Calculated properties

Task: estimate the r2SCAN with HSE06's shift result for amorphous Zn46Ge24In17Sn13 oxide (remark: a learned potential made the glass).
Answer: index of refraction at 633 nm 1.980

Task: estimate the r2SCAN+rVV10 result for non-crystalline Zn₀.₆₆W₀.₁₈Mg₀.₀₉Ga₀.₀₇O₁.₄ (remark: a learned potential made the glass).
Answer: mass density ρ_m 5.784 g/cm3, Young's modulus 75.8 GPa, mean cationic coordination number ⟨CN⟩ 4.48, average bond length 1.954 angstrom and E_form -1.91 eV atom⁻¹

Q: What does r2SCAN with HSE06's shift give for amorphous Sn29Hf27In24Ga20 oxide (remark: a learned potential made the glass)?
A: The calculated Tauc bandgap E_g is 3.19 eV and the index of refraction at 633 nm is 2.038.

Task: estimate the r2SCAN with HSE06's shift result for non-crystalline Nb₀.₃₇Ga₀.₀₇Te₀.₅₆O₂.₁₅ (remark: a learned potential made the glass).
Answer: calculated Tauc bandgap E_g 3.60 eV and index of refraction at 633 nm 2.163

Q: What does r2SCAN+rVV10 give for amorphous Hf52Al39Zr9 oxide (remark: a learned potential made the glass)?
A: The mass density ρ_m is 7.185 g/cm3, the Young's modulus is 157 GPa, the mean cationic coordination number ⟨CN⟩ is 5.79, the average bond length is 2.019 angstrom and the E_form is -3.55 eV atom⁻¹.

Task: estimate the r2SCAN with HSE06's shift result for non-crystalline Ti₀.₉₁Ta₀.₀₉O₂.₀₄ (remark: a learned potential made the glass).
Answer: calculated Tauc bandgap E_g 4.06 eV and index of refraction at 633 nm 2.427

Task: estimate the r2SCAN+rVV10 result for non-crystalline Hf₀.₅₄Ta₀.₂₅Al₀.₁₄Si₀.₀₇O₂.₀₆ (remark: a learned potential made the glass).
Answer: mass density ρ_m 7.826 g/cm3, Young's modulus 124 GPa, mean cationic coordination number ⟨CN⟩ 5.76, average bond length 2.016 angstrom and E_form -3.40 eV atom⁻¹

Task: estimate the r2SCAN+rVV10 result for non-crystalline silicon strontium zirconium aluminum oxynitride (Sr/(Si+Sr+Zr+Al) = 0.27, Zr/(Si+Sr+Zr+Al) = 0.2, Al/(Si+Sr+Zr+Al) = 0.07, N/(N+O) = 0.41) (remark: a learned potential made the glass).
Answer: mass density ρ_m 3.934 g/cm3, Young's modulus 103 GPa, mean cationic coordination number ⟨CN⟩ 5.19, average bond length 2.153 angstrom and E_form -2.44 eV atom⁻¹

Task: estimate the r2SCAN with HSE06's shift result for non-crystalline silicon aluminum barium oxynitride (Al/(Si+Al+Ba) = 0.22, Ba/(Si+Al+Ba) = 0.16, N/(N+O) = 0.52) (remark: a learned potential made the glass).
Answer: calculated Tauc bandgap E_g 4.68 eV and index of refraction at 633 nm 1.822

Task: estimate the r2SCAN with HSE06's shift result for non-crystalline Hf₀.₃₂La₀.₃Zr₀.₂₈Nb₀.₁O₁.₉ (remark: a learned potential made the glass).
Answer: calculated Tauc bandgap E_g 4.84 eV and index of refraction at 633 nm 2.102

Q: What does r2SCAN+rVV10 give for non-crystalline CH (mass density 2.340 g cm⁻³) (remark: a learned potential made the glass)?
A: The Young's modulus is 330 GPa, the mean coordination number (MCN) is 3.84, the average bond length is 1.492 angstrom, the E_form is 0.198 eV atom⁻¹ and the pressure P is 36 GPa.

Task: estimate the r2SCAN with HSE06's shift result for non-crystalline Zn₀.₅₆Ga₀.₂₉W₀.₁₅O₁.₄₅ (remark: a learned potential made the glass).
Answer: calculated Tauc bandgap E_g 3.65 eV and index of refraction at 633 nm 1.983

Q: What does r2SCAN give for non-crystalline Hf₀.₅₉La₀.₄₁O₁.₇₉ (remark: a learned potential made the glass)?
A: The static dielectric constant is 21.7.

Q: What does r2SCAN with HSE06's shift give for amorphous Zr38La34Hf28 oxynitride with 27% N (remark: a learned potential made the glass)?
A: The calculated Tauc bandgap E_g is 3.42 eV and the index of refraction at 633 nm is 2.315.

Task: estimate the r2SCAN result for non-crystalline Si-N (47 at.% N, balance Si, mass density 2.685 g cm⁻³) (remark: a learned potential made the glass).
Answer: static dielectric constant 10.4

Task: estimate the r2SCAN result for amorphous Zr66Ge25Pb9 oxide (remark: a learned potential made the glass).
Answer: static dielectric constant 18.6

Q: What does r2SCAN with HSE06's shift give for non-crystalline Al₀.₄₃Hf₀.₂₉Ti₀.₂₈O₁.₇₈ (remark: a learned potential made the glass)?
A: The calculated Tauc bandgap E_g is 4.26 eV and the index of refraction at 633 nm is 2.068.

Q: What does r2SCAN+rVV10 give for amorphous Ta77Y23 oxide (remark: a learned potential made the glass)?
A: The mass density ρ_m is 7.459 g/cm3, the Young's modulus is 95.4 GPa, the mean cationic coordination number ⟨CN⟩ is 5.98, the average bond length is 2.061 angstrom and the E_form is -3.22 eV atom⁻¹.

Task: estimate the r2SCAN+rVV10 result for non-crystalline Se₀.₇₆Ge₀.₁₈Sb₀.₀₆ (remark: a learned potential made the glass).
Answer: mass density ρ_m 4.341 g/cm3, Young's modulus 14.6 GPa, mean coordination number (MCN) 2.43, average bond length 2.414 angstrom and E_form -0.116 eV atom⁻¹

Q: What does r2SCAN give for non-crystalline Nb₀.₂₅Ge₀.₁₃Al₀.₀₅Te₀.₅₇O₂.₁ (remark: a learned potential made the glass)?
A: The static dielectric constant is 21.1.

Q: What does r2SCAN with HSE06's shift give for non-crystalline boron silicon oxynitride (Si/(B+Si) = 0.4, N/(N+O) = 0.15) (remark: a learned potential made the glass)?
A: The calculated Tauc bandgap E_g is 6.56 eV and the index of refraction at 633 nm is 1.534.

Task: estimate the r2SCAN result for amorphous Si34Te66 (remark: a learned potential made the glass).
Answer: static dielectric constant 10.6

Q: What does r2SCAN+rVV10 give for non-crystalline In₀.₃₇Sn₀.₃Si₀.₂₂Zn₀.₁₁O₁.₇ (remark: a learned potential made the glass)?
A: The mass density ρ_m is 5.707 g/cm3, the Young's modulus is 102 GPa, the mean cationic coordination number ⟨CN⟩ is 5.22, the average bond length is 2.023 angstrom and the E_form is -2.02 eV atom⁻¹.

Q: What does r2SCAN with HSE06's shift give for non-crystalline Sb₀.₃₆As₀.₃₂Se₀.₃₂ (remark: a learned potential made the glass)?
A: The index of refraction at 1550 nm is 4.449.

Task: estimate the r2SCAN result for amorphous La59Si30Al11 oxide (remark: a learned potential made the glass).
Answer: static dielectric constant 16.3

Task: estimate the r2SCAN result for non-crystalline Hf₀.₇₈Sc₀.₁₇Si₀.₀₅O₁.₉₂ (remark: a learned potential made the glass).
Answer: static dielectric constant 18.1

Q: What does r2SCAN give for amorphous W55Co33Ta12 (remark: a learned potential made the glass)?
A: The mass density ρ_m is 16.17 g/cm3, the mean coordination number (MCN) is 12.6, the average bond length is 2.769 angstrom and the E_form is 0.270 eV atom⁻¹.

Task: estimate the r2SCAN result for non-crystalline Hf₀.₅₃Sc₀.₄₇O₁.₇₇ (remark: a learned potential made the glass).
Answer: static dielectric constant 19.9

Task: estimate the r2SCAN result for non-crystalline Sn₀.₆₄Zn₀.₂₄Al₀.₁₂O₁.₇ (remark: a learned potential made the glass).
Answer: static dielectric constant 12.7

Task: estimate the r2SCAN with HSE06's shift result for non-crystalline Si₀.₄₃Se₀.₃₆S₀.₂₁ (remark: a learned potential made the glass).
Answer: index of refraction at 1550 nm 2.247

Task: estimate the r2SCAN+rVV10 result for non-crystalline Zr₀.₅₂Si₀.₄₈O₂ (remark: a learned potential made the glass).
Answer: mass density ρ_m 3.864 g/cm3, Young's modulus 98.9 GPa, mean cationic coordination number ⟨CN⟩ 5.11, average bond length 1.933 angstrom and E_form -3.28 eV atom⁻¹

Task: estimate the r2SCAN with HSE06's shift result for non-crystalline Si₀.₉₁Sr₀.₀₉O₁.₉₁ (remark: a learned potential made the glass).
Answer: calculated Tauc bandgap E_g 7.18 eV and index of refraction at 633 nm 1.500